DFT results

RPBE//rev-vdW-DF2 predicts that the reaction Mo(NH)I4* → Mo(HI)NI3* on Mo/N-terminated β-Mo2N(001) (remark: this method puts whole depositions too far uphill; a pose with a barely broken bond is lower; close to its periodic image, so may depend on the cell's size; a bond is so stretched that an adsorbate may be little more than its pieces) has a reaction energy with each species adsorbed separately of 1.66 eV. rev-vdW-DF2 gives the reaction SiHI3* → SiHI2* + I* on Si-terminated hexagonal MoSi2(10-11) (remark: not checked against measurements; the surface itself rearranges; an adsorbate has partly split) a reaction energy with each species adsorbed separately of -1.58 eV. optB88-vdW//r2SCAN+rVV10 predicts that the reaction N-H* + HfCl4 → N-HfCl3* + HCl at a full inhibitor layer of acetylacetone (enol) (bound by Hacac + NH2* → C5H7O2* + NH3; 3.4 per nm²) on a-Si₃N₄ with 4.3 NH₂/nm² and 4.3 NH/nm² (in-plane cell area 1.16 nm²) (remark: not checked against measurements; its edge-sharing tetrahedra may be unusually reactive; one patch of a glass that a learned potential made; the slab has a lower form) has a ΔE, separated reactants → separated products of 1.11 eV. RPBE//r2SCAN+rVV10 gives the etch step (*Si)2(*SiH)SiF + HF(g) → (*Si)2SiF2 + *SiH2 (HF breaking the Si-Si dimer bond; doped with P; P in place of a subsurface Si, two bonds from the site) on Si(100)-(2×1), with one H on each dimer atom (1.18 nm² cell) (remark: not checked against measurements; a state is metallic, and so sensitive to the k-mesh; for very heavy doping, and the dopant's effect is uncertain by about 0.1 eV) an E_rxn (product minus isolated reactants) of -0.81 eV. r2SCAN+rVV10//rev-vdW-DF2 predicts that the reaction CH3CHCH* → CH2CHCH* + H* on N/Ti-terminated TiN(100) (remark: not checked against measurements) has a reaction energy with each species adsorbed separately of 0.85 eV. r2SCAN+rVV10//rev-vdW-DF2 predicts that CH₃NHCH(a) → CH₃NHC(a) + H(a) on the Cu(111) facet (remark: not checked against measurements) has a reaction energy with each species adsorbed separately of -0.07 eV. r2SCAN+rVV10//rev-vdW-DF2 predicts that the reaction Rh(acac)(cod)* → Rh(cod)* + acac* on Rh(211) (acac: acetylacetonate, cod: 1,5-cyclooctadiene) (remark: this method puts whole depositions too far uphill; the slab's lower magnetic state isn't used) has a reaction energy with each species adsorbed separately of -1.33 eV. ωB97M-V//r2SCAN+rVV10 predicts that the reaction C2H5* + H* → C2H6(g) (recombinative desorption) at the two atoms of one dimer (In-C2H5 and P-H) on otherwise pristine InP(001)-2×4 in the mixed-dimer model (in-plane supercell area 2.77 nm²) (remark: not checked against measurements; the surface rearranged as it relaxed) has a ΔE_rxn (separated products) of -0.06 eV, a reaction energy ΔE before by-product desorption, products adsorbed of -0.28 eV and an energy required to desorb the gaseous product of 0.22 eV. r2SCAN+rVV10//rev-vdW-DF2 gives the ligand-dissociation step Ru(cyclo[C(CH₂CH₂)CHCHCHCHCH])* ⟶ Ru* + cyclo[C(CH₂CH₂)CHCHCHCHCH]* at the Ru(101̄5) surface (remark: this method puts whole depositions too far uphill) a reaction energy with each species adsorbed separately of 0.24 eV. RPBE//rev-vdW-DF2 gives the decomposition of adsorbed W(N(CH₃)₂)2 to adsorbed W(N(CH₃)₂) and adsorbed N(CH₃)₂ on the (110) surface of tungsten (remark: this method puts whole depositions too far uphill) a reaction energy with each species adsorbed separately of 0.90 eV. HSE06-D3(BJ)//r2SCAN+rVV10 predicts that the reaction O-H* + Ru(cymene)(chd) → O-Ru(chd)(cymene·H)* (Ru(cymene)(chd) = (1,3-cyclohexadiene)(p-cymene)ruthenium) at a full inhibitor layer of acetic acid (bound by AcOH + OH* → C2H3O2* + H2O; 3.4 per nm²) on a-SiO₂ with an OH site density of 4.1 sites/nm² (in-plane cell area 1.45 nm²) (remark: not checked against measurements; one patch of a glass that a learned potential made; the slab has a lower form) has a reaction energy to the adsorbed products, relative to the separated reactants of 1.42 eV. optB88-vdW//rev-vdW-DF2 gives the reaction WOCl4* → WOCl3* + Cl* on Si-terminated tetragonal WSi2(112) (remark: this method puts whole depositions too far uphill; the surface itself rearranges) a reaction energy with each species adsorbed separately of -1.09 eV. RPBE//r2SCAN+rVV10 gives the etch step F2(g) → F (on 1 Hf) + F (on 2 Hf) (F2 breaking its F-F bond) on clean (1̄11) facet of m-HfO₂ (1.31 nm² slab cell) (remark: not checked against measurements; other bonds change too) an energy change from the separated reactants to the product of -2.48 eV. optB88-vdW//rev-vdW-DF2 gives C–H bond scission in adsorbed ethylcyclopentadienyl to give cyclo[C(CHCH₃)CHCHCHCH]* + H* on Co(0001) (remark: not checked against measurements) a reaction energy with each species adsorbed separately of -0.15 eV. optB88-vdW//rev-vdW-DF2 predicts that Al(CH₃)Cl(ads) → AlCl(ads) + CH₃(ads) on γ-TiAl(110) with Al termination (remark: this method puts whole depositions too far uphill) has a reaction energy with each species adsorbed separately of 0.37 eV. rev-vdW-DF2//r2SCAN+rVV10 gives the etch step H(g) → H (on the site's neighbour Si), with none of the surface's bonds parted (the first reaction of H• near the Si-Si back bond of (*Si)2SiH2; once the site has reacted with 1 H2) on dimerized Si₀.₅Ge₀.₅(100)-(2×1) with all dimer atoms singly capped by hydrogen (at a site with one Si that starts bonded to Si at 2.35, Si at 2.36, Si at 2.39 and Ge at 2.41 Å, 1.22 nm² cell) (remark: not checked against measurements; one random arrangement of the alloy) an E_rxn (product minus isolated reactants) of -0.94 eV.